Computed values

| Crystal | Space group | Functional | Density of states N(E) averaged over approximately E_F ± 0.2 eV [states/eV per atom] |
|---|---|---|---|
| MgTiAu4 | P4/mmm | HSE12 | 0.367 |